DFT results

Formula & Space group & Theory & Result \\
\hline
BaTc(PO4)2 & C2/m & r2SCAN & atomic volume 13.9 A^3/atom \\
ScAgZnSn & Pmmm & r2SCAN & DOS at the Fermi level 0.48 per eV per atom \\
Bi3In5S12 & C2/m & r2SCAN & computed band-gap energy 1.65 eV \\
LaFe4Cm3O12 & Pm & r2SCAN+U & VBM offset between the two spin channels 0.05 eV; energy of the other spin channel's band edge above the conduction band minimum 0.01 eV \\
W3Rh2Ir3 & Immm & r2SCAN & first-neighbor distance r(W–Rh) 2.68 Å; first-neighbor distance r(W–Ir) 2.72 Å; smallest iridium–iridium separation d_min 2.73 Å \\
ScPt & Pnma & r2SCAN & Bader partial charge averaged over Sc sites 1.66 e; Bader partial charge averaged over Pt sites -1.66 e \\
V4Cr3Ni & Pmmm & r2SCAN & ε2 at 3 eV excluding the intraband (Drude) term 29; ε2 at 5 eV excluding the intraband (Drude) term 9.4 \\
Ba5Co5O13F & Cc & HSE06 & computed band-gap energy 2.00 eV \\
UNi2P2 & I4/mmm & r2SCAN & CIELAB lightness L* 77; CIELAB a* 1; colour coordinate b* 10; C* (CIELAB color) 10 \\
K2Th2S5 & Cmce & r2SCAN+rVV10 & conduction-band density-of-states effective mass 1.2 m0; effective density of states in the conduction band at room temperature 3.5e+19 cm⁻³; gap to the next-higher conduction band 1.10 eV; hole effective mass 1.1 m0; hole DOS mass mdh 3.1 m0; effective density of states for holes at room temperature 1.4e+20 cm⁻³ \\
Y3ScRh & C2/m & r2SCAN & saturation magnetic polarisation Js 0.082 T; spin polarization of the density of states at the Fermi level 11 % \\
LaNi2Al9 & P6/mmm & r2SCAN & formation enthalpy -0.40 eV atom⁻¹ \\